formula & system & functional & remark & result \\
\hline
4H-SiC & carbon-on-silicon antisite neighboring a gallium-for-silicon substitution (C_Si–Ga_Si), 4H polytype, charge 0, spin 1/2, on the hexagonal site of Si and the quasi-cubic site of Si, about Cs symmetry, nucleus: C with 4 Si at 1.88 to 1.89 Å, 2.97 Å from the atom with the most spin, mean of 2 alike & PBEsol on HSE06 geometries & - & isotropic ¹³C hyperfine coupling a 4.92 MHz; axial ¹³C hyperfine coupling b (A∥ = a + 2b) 5.57 MHz; net spin on the atom (in its Voronoi cell) 0.051 electrons \\
SiH2Cl2* dissociation to SiHCl2* + H* over F-precovered (15.4 nm⁻²), Si-terminated C54-TiSi2(111) & surface cell area 1.36 nm² & optB88-vdW//rev-vdW-DF2 & the same calculation in rev-vdW-DF2 missed its lab check on clean surfaces' barriers; the layer has a lower arrangement that the search missed; the surface itself rearranges; counts from the reactant's rearranged layer; may include a further rebuilding of the surface & energy of the transition state relative to the gas-phase reactant 1.00 eV \\
c-BN & chlorine in an interstitial position (Cl_i), +1 charge state, 1 × 10²⁰ defects per cm³, excluding phonon scattering by free carriers & r2SCAN + T-matrix and Boltzmann transport & this method missed its lab check on dopants that give free carriers; the defect's scattering is probably a little low; rough, as a distortion around the defect is nearly unstable & mean phonon-defect scattering rate from the force-constant change alone (3 THz) 200 ns⁻¹; mean phonon-defect scattering rate from the force-constant change alone (4 THz) 830 ns⁻¹; mean phonon-defect scattering rate from the force-constant change alone (6 THz) 110 ns⁻¹; mean phonon-defect scattering rate from the force-constant change alone (8 THz) 65 ns⁻¹; mean phonon-defect scattering rate from the force-constant change alone (12 THz) 90 ns⁻¹; mean phonon-defect scattering rate from the force-constant change alone (16 THz) 150 ns⁻¹ \\
bare GaN(10-10) & surface N atom (bonded to 3 Ga, and to Hf of the adsorbate; 0.1 Å below the adsorbate-free surface's top heavy atom; one of 2 alike) beside intact adsorbed HfCl4, coverage 1.01 per nm² & r2SCAN on r2SCAN+rVV10 geometries & - & Bader charge of N (ground state) -1.59 e; Bader charge of N (with the core hole, counting its charge) -1.34 e \\